Calculated properties

| formula | case | theory | remark | ⁶⁷Zn quadrupole coupling C_Q (eQV_zz/h) [MHz] |
|---|---|---|---|---|
| In-Zn-O in the amorphous phase (In:Zn at. ratio 1:1) | Zn atom (bonded to 4 O at 1.92 to 2.02 Å) (the higher in coupling of 2 such), pristine, quenched model 7 | HSE06 on r2SCAN geometries | such values missed their lab check; a learned potential made the glass | 25.2 |